[r2SCAN on a learned potential's geometries] excess carbon atom in a-TiSi, average over simulation cells (remark: a learned potential made the glass): mean hop length along the easiest endless path = 1.3 Å